Simulation summary

α-cristobalite SiO₂(101) slab with single (Q3) silanols at a coverage of 4.9 nm⁻², surface O atom (bonded to Si, and to W of the adsorbate; 0.3 Å below the adsorbate-free surface's top heavy atom) beside the adsorbed product of the step O-WCl4* + AlMe3 → O-WMeCl3* + AlMe2Cl (earlier: WCl5 binds at O-H and loses Cl as HCl), surface coverage 0.61 nm⁻² / PBEsol ΔSCF on r²SCAN+rVV10 geometries (remark: its lab check passed, but had no case like this; the product may have lower forms) / core-level O 1s binding energy (from the vacuum level of the adsorbate-free surface, calibrated to one measured line) 537.82 eV / core-level O 1s binding-energy shift (relative to the substrate's own line) -0.12 eV